We ran r²SCAN on orthorhombic Pd-In compound PdIn₃ [Cmcm, no. 63] and found that its shear modulus μ is 25 GPa and its elastic modulus is 67 GPa.